When LiNbO3-type ZnGeO3 is calculated with r2SCAN, the rms displacement at 298 K (Zn, c) is 0.089 Å, the rms displacement at 298 K (Zn, perpendicular to c) is 0.065 Å, the rms displacement at 298 K (Ge, c) is 0.055 Å, the rms displacement at 298 K (Ge, perpendicular to c) is 0.052 Å, the rms displacement at 298 K (O, c) is 0.073 Å and the rms displacement at 298 K (O, perpendicular to c) is 0.065 Å.

We ran r2SCAN on ThAgPO (P4/nmm, #129) and found that its rms displacement at 298 K (Th, c) is 0.076 Å, its rms displacement at 298 K (Th, perpendicular to c) is 0.064 Å, its rms displacement at 298 K (Ag, c) is 0.115 Å, its rms displacement at 298 K (Ag, perpendicular to c) is 0.099 Å, its rms displacement at 298 K (P, c) is 0.080 Å and its rms displacement at 298 K (P, perpendicular to c) is 0.079 Å.

We ran r2SCAN+U on SnNbMoO6 (P42nm, #102) and found that its rms displacement at 298 K (Sn, c) is 0.052 Å, its rms displacement at 298 K (Sn, perpendicular to c) is 0.061 Å, its rms displacement at 298 K (Nb, c) is 0.053 Å, its rms displacement at 298 K (Nb, perpendicular to c) is 0.062 Å, its rms displacement at 298 K (Mo, c) is 0.051 Å and its rms displacement at 298 K (Mo, perpendicular to c) is 0.056 Å.

We ran r2SCAN on Pb2MoO5 (C2/m, #12) and found that its rms displacement at 298 K (Pb, a) is 0.116 Å, its rms displacement at 298 K (Pb, b) is 0.131 Å, its rms displacement at 298 K (Pb, c) is 0.118 Å, its rms displacement at 298 K (Mo, a) is 0.098 Å, its rms displacement at 298 K (Mo, b) is 0.118 Å and its rms displacement at 298 K (Mo, c) is 0.113 Å.

We ran r2SCAN on Ca2GaTaO6 (P21/c, #14) and found that its rms displacement at 298 K (Ta, a) is 0.054 Å, its rms displacement at 298 K (Ta, b) is 0.053 Å, its rms displacement at 298 K (Ta, c) is 0.053 Å, its rms displacement at 298 K (O, a) is 0.076 Å, its rms displacement at 298 K (O, b) is 0.077 Å and its rms displacement at 298 K (O, c) is 0.077 Å.

When BaAlH5 (Pna21) is calculated with r2SCAN, the rms displacement at 298 K (Ba, a) is 0.112 Å, the rms displacement at 298 K (Ba, b) is 0.108 Å, the rms displacement at 298 K (Ba, c) is 0.103 Å, the rms displacement at 298 K (Al, a) is 0.095 Å, the rms displacement at 298 K (Al, b) is 0.098 Å and the rms displacement at 298 K (Al, c) is 0.094 Å.

When K2Zn2Be2Si3O11 (Imma) is calculated with r2SCAN, the rms displacement at 298 K (Be, a) is 0.073 Å, the rms displacement at 298 K (Be, b) is 0.084 Å, the rms displacement at 298 K (Be, c) is 0.088 Å, the rms displacement at 298 K (Si, a) is 0.068 Å, the rms displacement at 298 K (Si, b) is 0.065 Å and the rms displacement at 298 K (Si, c) is 0.069 Å.

When B4 MgO is calculated with r2SCAN, the rms displacement at 298 K (Mg, c) is 0.081 Å, the rms displacement at 298 K (Mg, perpendicular to c) is 0.073 Å, the rms displacement at 298 K (O, c) is 0.082 Å and the rms displacement at 298 K (O, perpendicular to c) is 0.074 Å.

When ZnBe2S3 (Fdd2, #43) is calculated with r2SCAN, the rms displacement at 298 K (Zn, a) is 0.088 Å, the rms displacement at 298 K (Zn, b) is 0.089 Å, the rms displacement at 298 K (Zn, c) is 0.091 Å, the rms displacement at 298 K (Be, a) is 0.090 Å, the rms displacement at 298 K (Be, b) is 0.088 Å and the rms displacement at 298 K (Be, c) is 0.088 Å.

We ran r2SCAN on BaGa(BO3)F2 (P63/m) and found that its rms displacement at 298 K (Ba, c) is 0.089 Å, its rms displacement at 298 K (Ba, perpendicular to c) is 0.091 Å, its rms displacement at 298 K (Ga, c) is 0.087 Å, its rms displacement at 298 K (Ga, perpendicular to c) is 0.071 Å, its rms displacement at 298 K (B, c) is 0.095 Å and its rms displacement at 298 K (B, perpendicular to c) is 0.071 Å.

When Tm(SO4)(OH) (P21/c, #14) is calculated with r2SCAN, the rms displacement at 298 K (S, a) is 0.067 Å, the rms displacement at 298 K (S, b) is 0.069 Å, the rms displacement at 298 K (S, c) is 0.071 Å, the rms displacement at 298 K (O, a) is 0.094 Å, the rms displacement at 298 K (O, b) is 0.097 Å and the rms displacement at 298 K (O, c) is 0.095 Å.

When SrCuSbSe3 (P21/m, #11) is calculated with r2SCAN+rVV10, the rms displacement at 298 K (Sr, a) is 0.116 Å, the rms displacement at 298 K (Sr, b) is 0.095 Å, the rms displacement at 298 K (Sr, c) is 0.132 Å, the rms displacement at 298 K (Cu, a) is 0.150 Å, the rms displacement at 298 K (Cu, b) is 0.135 Å and the rms displacement at 298 K (Cu, c) is 0.144 Å.

We ran r2SCAN on Ba3SrMg2Si4O14 (Cm, #8) and found that its rms displacement at 298 K (Mg, a) is 0.074 Å, its rms displacement at 298 K (Mg, b) is 0.076 Å, its rms displacement at 298 K (Mg, c) is 0.086 Å, its rms displacement at 298 K (Si, a) is 0.072 Å, its rms displacement at 298 K (Si, b) is 0.072 Å and its rms displacement at 298 K (Si, c) is 0.070 Å.

We ran r2SCAN+U on Mg2NiWO6 (R3, #146) and found that its rms displacement at 298 K (O, c) is 0.076 Å and its rms displacement at 298 K (O, perpendicular to c) is 0.071 Å.

When SrLa2SnO6 (R-3) is calculated with r2SCAN, the rms displacement at 298 K (Sr, c) is 0.091 Å, the rms displacement at 298 K (Sr, perpendicular to c) is 0.073 Å, the rms displacement at 298 K (La, c) is 0.094 Å, the rms displacement at 298 K (La, perpendicular to c) is 0.079 Å, the rms displacement at 298 K (Sn, c) is 0.069 Å and the rms displacement at 298 K (Sn, perpendicular to c) is 0.063 Å.

When MgSn(AsO4)2 (C2/m, #12) is calculated with r2SCAN, the rms displacement at 298 K (As, a) is 0.067 Å, the rms displacement at 298 K (As, b) is 0.061 Å, the rms displacement at 298 K (As, c) is 0.071 Å, the rms displacement at 298 K (O, a) is 0.086 Å, the rms displacement at 298 K (O, b) is 0.087 Å and the rms displacement at 298 K (O, c) is 0.083 Å.